clean Si(100)-p(2×2) with buckled dimers, reaction PH2(tBu) → PH(tBu)* + H* (PH2(tBu) = (tert-butyl)phosphine), 1.18 nm² of surface per supercell by HSE06-D3(BJ)//r2SCAN+rVV10 (remark: r2SCAN+rVV10 missed its lab check on barriers; a lower path may exist) -> energy barrier with respect to the adsorbed state 0.66 eV, apparent barrier (transition state vs. separated reactants) -1.34 eV
hydroxylated (-111) surface of monoclinic HfO2, bearing 2.3 terminal and 2.3 bridging OH groups per square nanometre, reaction O-Hf(NMe2)3* + H2O → O-Hf(NMe2)2(OH)* + HNMe2 (co-reactant's ligand exchange; following O-H* + Hf(NMe2)4 → O-Hf(NMe2)3* + HNMe2; the grafted Hf is bonded to two O of the surface), slab model with a 1.31 nm² lateral cell by r2SCAN+rVV10 (remark: this method missed its lab check on barriers; the barrier may be largely the molecule's release from another site) -> activation energy with respect to the adsorbed reactant 1.46 eV, apparent activation energy (TS relative to the separated reactants) 0.10 eV, barrier for the back reaction of the adsorbed products 1.05 eV
α-cristobalite SiO2(101) surface with 4.9 single silanols/nm², etch step (*O)3Si(OCH3) + HF(g) → (*O)3SiF + CH3OH(g) (HF replacing OCH3), simulation box with 1.63 nm² in-plane area by HSE06-D3(BJ)//r2SCAN+rVV10 (remark: r2SCAN+rVV10 missed its lab check on barriers) -> reaction barrier measured from the adsorbed initial state 1.25 eV, E(TS) − E(separated reactants) 0.54 eV, transition-state energy relative to the adsorbed products 1.40 eV
pristine Pt(111), reaction [C2H3O2]* + MoCl5 → Cl* + [C2H3O2]MoCl4* at a full inhibitor layer of acetic acid (bound by AcOH → C2H3O2* + ½ H2; 7.2 per nm²), 1.67 nm² of surface per supercell by rev-vdW-DF2//r2SCAN+rVV10 (remark: not checked against measurements; an unconfirmed saddle; the adsorbed precursor is ionized, so this holds only at about one per cell) -> energy barrier with respect to the adsorbed state 2.79 eV
otherwise clean GaAs(001)-β2(2×4), reaction C2H5* → H* + C2H4(g) (β-hydride elimination; the group's β H atom goes to a surface Ga atom that is bonded to its site) at the two atoms of one dimer (As-C2H5 and bare As), the dimer is a top one, 2.55 nm² cell by HSE06-D3(BJ)//r2SCAN+rVV10 (remark: not checked against measurements; the saddle covers only part of the step) -> activation energy 1.70 eV, backward barrier from an intermediate 0.47 eV
H-covered Si(001)-2×1, reaction Si3H8(g) + H* → Si2H5* + SiH4(g) (exchange with a surface group; the molecule's Si atom gives one of its own H atoms to the leaving group, and takes the surface's) at a surface Ge atom next to Si, slab model with a 2.36 nm² lateral cell by RPBE//r2SCAN+rVV10 (remark: not checked against measurements) -> activation energy with respect to the adsorbed reactant 1.58 eV, apparent activation energy (TS relative to the separated reactants) 2.04 eV, barrier for the back reaction of the adsorbed products 1.89 eV, energetic span δE, max(Ej − Ei) with state j after state i, desorption included 2.04 eV
pristine W(110), reaction MoCl5 → MoCl5* (between the inhibitors) at a full inhibitor layer of butylamine (bound by BuNH2 → C4H10N* + ½ H2; 6.1 per nm²), less one molecule per cell,, 1.48 nm² of surface per supercell by r2SCAN+rVV10 (remark: not checked against measurements; the adsorbed precursor is ionized, so this holds only at about one per cell; the top may be a constrained point on the way into the layer) -> energy barrier with respect to the adsorbed state 0.64 eV
a-Si3N4 surface bearing 4.3 NH2 groups and 4.3 NH groups per nm², reaction Ru(PhEt)(Et-chd) → Ru(PhEt)* + Et-chd (Ru(PhEt)(Et-chd) = (1-ethyl-1,4-cyclohexadiene)(ethylbenzene)ruthenium) at a full inhibitor layer of acetylacetone (enol) (bound by Hacac + NH2* → C5H7O2* + NH3; 3.4 per nm²), 1.16 nm² of surface per supercell by optB88-vdW//r2SCAN+rVV10 (remark: not checked against measurements; crowded by its periodic images; from a constrained structure, not a true saddle; its edge-sharing tetrahedra may be unusually reactive; one patch of a glass that a learned potential made; the slab has a lower form) -> energy barrier with respect to the adsorbed state 5.71 eV
SiC (4H polytype, (0001) surface, one OH bound to each top Si), reaction OH* + BuSH → SBu* + H2O (BuSH = butanethiol), 0.98 nm² of surface per supercell by optB88-vdW//r2SCAN+rVV10 (remark: r2SCAN+rVV10 missed its lab check on barriers; a higher saddle may lie on the way; on the hexagonally stacked one of this polytype's two terraces) -> energy barrier with respect to the adsorbed state 3.24 eV, apparent barrier (transition state vs. separated reactants) 2.60 eV
H-covered GaN(0001) surface with (2×2) periodicity and N adatoms, reaction Al(CH3)3(g) + H* → Al(CH3)2* + CH4(g) (exchange with a surface group; the molecule's C atom bonds to the surface group's H atom, and the rest of the molecule stays on the surface) at a surface N adatom, slab model with a 1.05 nm² lateral cell by ωB97M-V//r2SCAN+rVV10 (remark: not checked against measurements; a lower path may exist) -> activation energy with respect to the adsorbed reactant 1.17 eV, apparent activation energy (TS relative to the separated reactants) 0.06 eV, barrier for the back reaction of the adsorbed products 1.65 eV, energetic span δE, max(Ej − Ei) with state j after state i, desorption included 1.17 eV
bare rutile SnO2(110), reaction MoO2Cl2 → MoO2Cl* + Cl* (dissociative adsorption), slab model with a 1.29 nm² lateral cell by r2SCAN+rVV10 (remark: this method missed its lab check on barriers; no saddle was found; sensitive to the slab's thickness; the barrier from the intact adsorbed state is unknown) -> E_act, measured from the start of the reaction coordinate 0.00 eV
AlN(0001) slab in which three of every four top aluminum atoms carry NH2 and the fourth carries NH3, reaction N-H* + Mo(MeCp)(CO)2(NO) → N-Mo(CO)2(NO)* + MeCpH (Mo(MeCp)(CO)2(NO) = dicarbonyl(methylcyclopentadienyl)(nitrosyl)molybdenum), 1.00 nm² of surface per supercell by r2SCAN+rVV10 (remark: this method missed its lab check on barriers; a higher saddle may lie on the way; the polar slab has an unscreened field) -> energy barrier with respect to the adsorbed state 2.96 eV, apparent barrier (transition state vs. separated reactants) 2.26 eV
pristine Mo(110), reaction Zr(NMe2)4 → C8H23N4Zr* + H* (by C-H scission; Zr(NMe2)4 = tetrakis(dimethylamido)zirconium), 1.12 nm² of surface per supercell by optB88-vdW//r2SCAN+rVV10 (remark: r2SCAN+rVV10 missed its lab check on barriers; crowded by its periodic images) -> energy barrier with respect to the adsorbed state 0.48 eV, apparent barrier (transition state vs. separated reactants) -2.93 eV
non-crystalline HfAl2O5, reaction Al-O + NH3 → Al-NH2 + H-O of one molecule with one Al-O bond, for the bond with the lowest-energy transition state found by rev-vdW-DF2 on r2SCAN+rVV10 geometries (remark: barely checked against measurements; a learned potential made the glass; probably about 0.2 eV too low, to judge by coupled cluster on molecules; the search is unsure in glasses with a metal; includes the molecule's move from another atom, where it may react more easily) -> E_act with respect to the molecule's most favorable state next to the bond 0.32 eV
pristine Al(111) surface, reaction RuO4 → RuO3* + O* (dissociative adsorption), slab model with a 1.10 nm² lateral cell by r2SCAN+rVV10 (remark: this method missed its lab check on barriers; a higher saddle may lie on the way; a lower path may exist; other bonds change too; the saddle covers only a later part of the step) -> E_act, measured from the start of the reaction coordinate 0.57 eV, apparent activation energy (TS relative to the separated reactants) -9.46 eV, activation energy of the reverse reaction 1.59 eV
(2×1)-reconstructed Ge(100) carrying one Cl on every dimer atom, etch step (*Ge)GeCl3 → *GeCl + GeCl2(g) (GeCl2 leaving; once the site has reacted with 2 Cl2), periodic surface cell, 1.28 nm² in area by rev-vdW-DF2//r2SCAN+rVV10 (remark: r2SCAN+rVV10 missed its lab check on barriers; includes the strain of a crowded layer) -> activation energy 0.28 eV, ETS − E_products(ads) 0.52 eV